crystal	space group	case	theory	transition level above valence band (+1/0) [eV]	transition level below conduction band (+1/0) [eV]	transition level above valence band (0/-1) [eV]	transition level below conduction band (0/-1) [eV]	transition level above valence band (-1/-2) [eV]	transition level below conduction band (-1/-2) [eV]
HfNb3O6	R-3	O vacancy, site 18f at 0.02 0.2 0.67	HSE06 hybrid DFT	0.46	1.54	1.63	0.37	1.97	0.03